First-principles data

1. orthorhombic MgPdAl (#74): DFT (r2SCAN) bulk elastic modulus 109 GPa
2. B2 NiGa (#221): DFT (PBEsol) bulk elastic modulus 178 GPa
3. monoclinic Li₃ScCl₆ (#5): DFT (r2SCAN) bulk elastic modulus 21 GPa
4. cubic Ti₁₆Fe₁₅Bi (#225): DFT (r2SCAN) bulk elastic modulus 112 GPa
5. Cu2ZnIn2S5 (I-42d): r2SCAN+rVV10 bulk elastic modulus 78 GPa
6. trigonal Rb₂Al₂Sb₂O₇ (#164): DFT (r2SCAN) bulk elastic modulus 51 GPa
7. rhombohedral Sn₃Bi₂Sb₆ (#166): r2SCAN+rVV10 bulk elastic modulus 40 GPa
8. rhombohedral NaIrSe₂ (#166): r2SCAN+rVV10 bulk elastic modulus 66 GPa
9. monoclinic K₂(BF₄)F₂ (#8): r2SCAN+rVV10 bulk elastic modulus 26 GPa
10. rhombohedral CuGePSe (#160): DFT (r2SCAN) bulk elastic modulus 78 GPa
11. NiO2 (R-3m): r2SCAN+U bulk elastic modulus 65 GPa
12. InSb-I: DFT (r2SCAN) bulk elastic modulus 43 GPa [experiment: bulk modulus = 47 GPa (zincblende)]